DFT results

Calculations on Mg2Rh5InSi2 (P4/mbm) with DFT-r2SCAN yield an electric field gradient Vzz at Mg of 0.64 ×10²¹ V/m², an EFG asymmetry parameter η at the Mg site of 0.89, a size of the Mg NMR quadrupolar coupling CQ of 3.09 MHz, a highest NQR transition frequency for Mg of 0.832 MHz, an electric field gradient Vzz at In of 3.36 ×10²¹ V/m² and an EFG asymmetry parameter η at the In site of 0.00.

With r2SCAN+U, we obtain for K2CeAlSi4O12 (C2/c) an electric field gradient Vzz at Al of -0.83 ×10²¹ V/m², an EFG asymmetry parameter η at the Al site of 0.98, a size of the Al NMR quadrupolar coupling CQ of 2.96 MHz and a highest NQR transition frequency for Al of 0.785 MHz.

With DFT-r2SCAN, we obtain for CaAg3Au2 (C2/m) an electric field gradient Vzz at Ca of 1.40 ×10²¹ V/m², an EFG asymmetry parameter η at the Ca site of 0.13, a size of the Ca NMR quadrupolar coupling CQ of 1.38 MHz and a highest NQR transition frequency for Ca of 0.296 MHz.

Calculations on Rh5Sn (C2/m) with DFT-r2SCAN yield an electric field gradient Vzz at Sn of -2.68 ×10²¹ V/m² and an EFG asymmetry parameter η at the Sn site of 0.26.

With r2SCAN+U, we obtain for CuZnPdF6 (C2/c) an electric field gradient Vzz at Cu of -26.9 ×10²¹ V/m², an EFG asymmetry parameter η at the Cu site of 0.04, a size of the Cu NMR quadrupolar coupling CQ of 143 MHz, a highest NQR transition frequency for Cu of 71.6 MHz, an electric field gradient Vzz at Zn of 2.84 ×10²¹ V/m² and an EFG asymmetry parameter η at the Zn site of 0.34.

With r2SCAN+rVV10, we obtain for CaNTe (P21/c) an electric field gradient Vzz at Ca of 1.61 ×10²¹ V/m², an EFG asymmetry parameter η at the Ca site of 0.02, a size of the Ca NMR quadrupolar coupling CQ of 1.59 MHz, a highest NQR transition frequency for Ca of 0.341 MHz, an electric field gradient Vzz at N of -10.1 ×10²¹ V/m² and an EFG asymmetry parameter η at the N site of 0.02.

Calculations on RbRhF4 (I4/mcm) with DFT-r2SCAN yield an electric field gradient Vzz at Rb of 1.22 ×10²¹ V/m², an EFG asymmetry parameter η at the Rb site of 0.00, a size of the Rb NMR quadrupolar coupling CQ of 3.95 MHz, a highest NQR transition frequency for Rb of 1.97 MHz, an electric field gradient Vzz at Rh of -12.1 ×10²¹ V/m² and an EFG asymmetry parameter η at the Rh site of 0.00.

Calculations on SrV2O6 (Pnma) with DFT-r2SCAN yield an electric field gradient Vzz at Sr of -4.19 ×10²¹ V/m², an EFG asymmetry parameter η at the Sr site of 0.50, a size of the Sr NMR quadrupolar coupling CQ of 30.9 MHz and a highest NQR transition frequency for Sr of 5.05 MHz.